Calculated properties

| Compound | Symmetry | Case | Method | Remark | Result | measured |
|---|---|---|---|---|---|---|
| RhAsI | P3m1 | sheet, 3 layers | PBE+D3(BJ) | doubtful | work function Φ 4.6 eV | - |
| trigonal GeSSe | P3m1 | two-dimensional crystal, thickness 1 layer | LAK | doubtful | E_vac − E_VBM 5.9 eV | - |
| CuAu-ordered Ga₂AsP | P4̄m2 | - | DFT (PBE) | doubtful | mean high-frequency relative permittivity 13.22; static refractive index n(0) averaged over directions 3.635 | - |
| B2 ScMg(110) surface | Pm3̄m | 10.1 Å slab | DFT (PBEsol) | - | surface formation energy 1.1 J/m2 | - |
| TiNiSi4 | R-3m | (11-20) surface, 9.1 Å film | DFT-LDA | - | theoretical E_gap 0.0 eV | - |
| B1 CdO | - | Al substitutional on Cd, 1 in every 16 substituted | r2SCAN meta-GGA | - | unit-cell edge length a 4.698 Å; average of the 6 shortest interatomic distances from the doping site 2.001 Å; per-atom volume change ΔV/V_0 -1.651 % | - |
| cuprite-type Ag₂O(111) surface | - | 5.6 Å slab | DFT (PBE) | - | surface formation energy 0.5 J/m2 | - |
| monoclinic TaLa₂AsO₈ | Cm | - | revPBE | - | mean atomic volume 14 Å^3/atom | - |
| hexagonal HgCaSb(101̄0) surface | P6̄2m | 20.7 Å slab | PBE+D3 | - | work function Φ 3.2 eV | - |
| body-centered cubic Li(110) surface | - | 14.6 Å slab | DFT (PBE) | - | work function Φ 3.2 eV | Li (bcc, Im-3m): work function 2.9 eV (polycrystal, field emission) |
| tetragonal AlNi₆Si | P4/mmm | - | DFT-LDA | - | mean atomic volume 10 Å^3/atom | - |
| monoclinic Cu₂Pt | P2₁/m | - | DFT-LDA | - | electronic DOS in a window of about ±0.2 eV centered on the Fermi energy 0.452 states/eV per atom | - |
| tetragonal TiHfN₂(100) surface | P4/nmm | 4.7 Å slab | DFT (PBE) | - | electronic DOS in a window of about ±0.2 eV centered on the Fermi energy 0.508 states/eV per atom | - |
| tetragonal B₂S₂Te | I4₁md | - | HSE03 | - | theoretical widest gap in the density of states around E_F 2.493 eV; theoretical gap between the highest occupied and lowest unoccupied levels 2.493 eV | - |
| Si2GeP3 | - | sheet | r2SCAN meta-GGA | - | avg. NN distance r_NN 2.273 Å; out-of-plane distance between the outermost atoms 4.724 Å; unit-cell edge length a 3.551 Å; lattice parameter b 20.75 Å; average distance from Ge to its 4 nearest neighbors 2.351 Å; average distance from Si to its 4 nearest neighbors 2.296 Å | - |
| Ge₃SSeTe | - | two-dimensional crystal | r2SCAN meta-GGA | doubtful | E_vac − E_VBM 5.8 eV | - |
| cubic Ge₃N₄ | I4̄3d | S substitutional on N, 1 in every 16 substituted | DFT (PBEsol) | - | unit-cell edge length a 6.953 Å; average of the 3 shortest interatomic distances from the doping site 2.253 Å; per-atom volume change ΔV/V_0 5.166 % | - |
| wolframite TaInO₄ | P2/c | neutral In self-interstitial, 24-atom supercell | DFT (PBE) | - | theoretical widest gap in the density of states around E_F 1.862 eV; theoretical gap between the highest occupied and lowest unoccupied levels 0.000 eV | - |
| monoclinic Pt₂S₂SeTe | Pm | As substitutional on Te, 25% As doping | PBE+rVV10L | - | electronic DOS in a window of about ±0.4 eV centered on the Fermi energy 0.222 states/eV per atom | - |
| trigonal Ti₂HfN₃(101̄0) surface | P3̄m1 | 5.3 Å slab | SCAN | - | theoretical E_gap 0.0 eV | - |
| InN | F-43m | - | WC | - | theoretical E_gap 0.0 eV | band gap 0.61 eV (zincblende, direct) |
| cubic MnGe(001) surface | P2₁3 | 4.8 Å slab | DFT (PBE) | - | surface formation energy 1.2 J/m2 | - |
| SnSi2N4 | P21/m | (010) surface, 6.1 Å film | PBEsol+D3(BJ) | doubtful: it includes the strain energy of another functional's geometry | surface formation energy 2.4 J/m2 | - |
| monoclinic TiSc₂SiO₇ | Cm | - | DFT (PBEsol) | - | unit-cell edge length a 6.402 Å; lattice parameter b 8.669 Å; lattice constant c 4.952 Å; volumetric mass density 3.429 g/cm^3; avg. NN distance r_NN 1.778 Å; angle β between the conventional lattice vectors a and c 101.7 ° | - |